Calculated properties

Task: estimate the r2SCAN meta-GGA result for titanium disilicide (space group Fddd) (C54 structure, axes b < a < c, uniaxial compression along [100], other stresses relaxed).
Answer: true compressive stress (at 0.8% compressive strain) 2.70 GPa, true compressive stress (at 2% compressive strain) 7.10 GPa, true compressive stress (at 4% compressive strain) 15.5 GPa, true compressive stress (at 6% compressive strain) 25.3 GPa, true compressive stress (at 8% compressive strain) 36.5 GPa and true compressive stress (at 10% compressive strain) 49.0 GPa